Computed values

Ba₃Sr₉Bi₄I₄Br₈ (space group C2/m)
functional: HSE06
volume: 42 Å³ per atom

Ti₂₀S₂₁ (space group Imm2)
functional: r2SCAN+rVV10
volume: 15 Å³ per atom

TiVZnC (space group P6₃mc)
functional: r2SCAN
volume: 13 Å³ per atom

Sr₂MgCl₆ (space group P-3)
functional: r2SCAN+rVV10
volume: 23 Å³ per atom

La₄As₃H₃ (space group I-43d)
functional: r2SCAN+rVV10
volume: 20 Å³ per atom

SrZr₃N₄ (space group R-3m)
functional: r2SCAN
volume: 13 Å³ per atom

Mo2Re3O2N8H5 (space group Cm)
functional: r2SCAN+rVV10
volume: 9 Å³ per atom

Ni2Si3 (space group P63/mmc)
functional: r2SCAN
volume: 13 Å³ per atom

Hf₂TaW₃ (space group P6₃/mmc)
functional: r2SCAN
volume: 19 Å³ per atom

Ag₂HgGeSe₃S (space group Cm)
functional: r2SCAN+rVV10
volume: 25 Å³ per atom

Fe₂Mo₃O₁₂ (space group Ia-3d)
functional: r2SCAN+U
volume: 15 Å³ per atom

Rb8PbBr7 (space group P-43m)
functional: r2SCAN+rVV10
volume: 41 Å³ per atom